First-principles data

r2SCAN predicts that SrAgAl2 [R3m] has a 450 nm reflectance of 47 %, a 550 nm reflectance of 42 %, a 633 nm reflectance of 47 % and a 650 nm reflectance of 49 %.

r2SCAN predicts that Ni3Zn2Ge [P-3m1, no. 164] has a V_zz at the Zn nucleus of -0.12 ×10²¹ V/m², an asymmetry parameter η of the Zn EFG tensor of 0.00, an unsigned quadrupole coupling constant (QCC) of Zn of 0.351 MHz, a highest nuclear quadrupole resonance frequency of zinc of 0.105 MHz, a V_zz at the Ge nucleus of 2.06 ×10²¹ V/m² and an asymmetry parameter η of the Ge EFG tensor of 0.00.

r2SCAN predicts that Am(CN2)Cl [P2_1/m, no. 11] has a spin splitting between the valence band edges of 1.08 eV and a fully spin-polarised energy range at the bottom of the conduction band of 2.66 eV.

r2SCAN predicts that V5WRu2 [I4/mmm, no. 139] has an imaginary part of the interband dielectric function at 0.5 eV of 82, an imaginary part of the interband dielectric function at 0.75 eV of 64, an imaginary part of the interband dielectric function at 1 eV of 53, an imaginary part of the interband dielectric function at 1.25 eV of 36, an imaginary part of the interband dielectric function at 1.5 eV of 32 and an imaginary part of the interband dielectric function at 2 eV of 30.

r2SCAN predicts that MnInCr4Se8 [F-43m, no. 216] has a manganese 3d occupation number per atom of 5.3, a DOS-weighted average of E − E_F over occupied Mn 3d states of -4.24 eV, an indium 5s occupation number per atom of 1.1, a DOS-weighted average of E − E_F over occupied In 5s states of -7.08 eV, an indium 5p occupation number per atom of 1.5 and a chromium 3d occupation number per atom of 4.7.

r2SCAN predicts that Ca6ON2F3 [C2/m, no. 12] has an average Ca Bader charge of 1.44 e, an average O Bader charge of -1.57 e, an average N Bader charge of -2.01 e and an average F Bader charge of -0.92 e.

r2SCAN gives Ti4C2BiS [P-6m2, no. 187] a bulk modulus K of 146 GPa.

r2SCAN gives ZrTi2 [Cmcm, no. 63] a 450 nm reflectance of 60 %, a 550 nm reflectance of 63 %, a 633 nm reflectance of 62 % and a 650 nm reflectance of 63 %.